With Boltzmann transport at a constant relaxation time (r2SCAN's bands fitted to HSE06's, with spin-orbit coupling), we obtain for sulvanite-type Cu3TaSe4 [No. 215] (temperature: 300, bands: hse06, doping: 19) a p-type Seebeck coefficient S (10¹⁹ cm⁻³, 300 K, CRTA) of 347 μV/K, a conductivity effective mass m*c for 10¹⁹ cm⁻³ p-type doping at 300 K of 0.77 m0, a hole Fermi-surface complexity factor (carrier density 10¹⁹ cm⁻³, T = 300 K) of 2.6, a (S²σ)_max for hole doping (CRTA, τ = 10 fs, T = 300 K) of 13.9 μW/(cm K²), a p-type PF_max (best axis, 300 K, τ = 10 fs) of 13.9 μW/(cm K²) and a p-type PF_best/PF_worst at 300 K and the optimal doping for the best axis of 1.0.

Calculations on Cu3SbS4 [P-43m] (temperature: 300, bands: hse06, doping: 19) with Boltzmann transport at a constant relaxation time (r2SCAN's bands fitted to HSE06's, with spin-orbit coupling) yield a p-type Seebeck coefficient S (10¹⁹ cm⁻³, 300 K, CRTA) of 439 μV/K, a conductivity effective mass m*c for 10¹⁹ cm⁻³ p-type doping at 300 K of 1.66 m0, a hole Fermi-surface complexity factor (carrier density 10¹⁹ cm⁻³, T = 300 K) of 2.5, a (S²σ)_max for hole doping (CRTA, τ = 10 fs, T = 300 K) of 20.5 μW/(cm K²), a p-type PF_max (best axis, 300 K, τ = 10 fs) of 20.5 μW/(cm K²) and a p-type PF_best/PF_worst at 300 K and the optimal doping for the best axis of 1.0.